crystal; space group; system; theory; E_form of the lowest-energy stoichiometric antisite pair [eV]
Cu2InBSe4; No. 82; elements: metals; DFT-HSE06; 0.77
InAl2N3; No. 36; elements: metals; DFT-HSE06; 0.88
Ba3LaO4; No. 12; elements: metals; DFT-r2SCAN; 0.09
V3MoO6; R3; elements: metals; r²SCAN+U; 0.00